Calculated properties

Cd2P3I (C2/c), iodine-site tellurium (TeI), 1 in 6 by HSE06 (remark: doubtful: it includes the strain energy of another functional's geometry) → energy of substitution 1.5 eV
Pd4MnTi3 (P4/mmm) by HSE06 (remark: doubtful: it includes the strain energy of another functional's geometry) → heat of formation -0.5 eV per atom